First-principles data

compound, system, theory, remark, result
reactant adduct in the vapor-phase protolysis step CuCl + HBr → CuBr + HCl, multiplicity = 1, r2SCAN-D4//ωB97X-D3(BJ), not checked against measurements, enthalpy at 298 K with respect to the infinitely separated reactants -103.2 kJ/mol
gas-phase silylation reaction IrCl(CO)₃ + SiHCl₃ → Ir(SiCl₃)(CO)₃ + HCl, -, ωB97M-V//ωB97X-D3(BJ), -, quantum tunnelling correction factor at 100 °C from the Eckart model for the highest transition state 1.3; quantum tunnelling correction factor at 200 °C from the Eckart model for the highest transition state 1.2; quantum tunnelling correction factor at 300 °C from the Eckart model for the highest transition state 1.1; quantum tunnelling correction factor at 400 °C from the Eckart model for the highest transition state 1.1